First-principles data

We ran PBE on Ba2CaHf2ZrO9 (Amm2) (remark: doubtful) and found that its orientationally averaged effective hole mass (harmonic average) is 1.323 m_e.
When a sheet of ordered GaTe0.5Se0.5 (P-3m1, no. 164) (2-layer stack) is calculated with PBE+D3(BJ), the electron affinity is 4.30 eV.
When the (010) SrTaNO2 surface (Pmc21, no. 26) (5.7 Å thick film) is calculated with PBE, the electron affinity is 0.81 eV.
When the (100) ordered In0.5Ga0.5P0.5As0.5 surface (Pmn21, no. 31) (4.1 Å thick film) is calculated with PBE, the surface formation energy is 0.44 J/m2.